Simulation summary

amorphous HfO₂ surface at a coverage of 6.7 OH per nm², surface Hf atom (bonded to 7 O, and to O of the adsorbate; 3.7 Å below the adsorbate-free surface's top heavy atom) beside reacted HCOOH (split into CHO2 (on Hf) and H (on O)), at a coverage of 0.84/nm²; PBEsol ΔSCF on r²SCAN+rVV10 geometries (remark: its lab check passed, but had no case like this; one small patch, and a learned potential made the glass; its calibration, in a metal, may not carry over; other products may be lower; less sure for a transition metal in a compound); Hf 4f7/2 core-electron binding energy (CEBE) from the adsorbate-free substrate's vacuum level on a scale anchored to one measured line 20.58 eV